When LaSc3N4 (P4/mmm) (on the lattice of YSc3N4) is calculated with DFT-r2SCAN, the density of states within about 0.2 eV of the Fermi level is 0.135 states/eV per atom.

We ran DD-RSH-CAM on KO (P42/mnm) and found that its reflectance at 589 nm is 3.668 %, its refractive index at 589 nm is 1.474, its extinction coefficient at 589 nm is 0.000, its refractive index at 193 nm is 1.618 and its extinction coefficient at 193 nm is 0.156.